Computed values

Compound & Method & E − E$_{start}$ [eV] \\
\hline
Si: the Si(001) surface with 2 Ge, 1 Si and 2 H added, structure 90f02a & PBEsol & -1.79 \\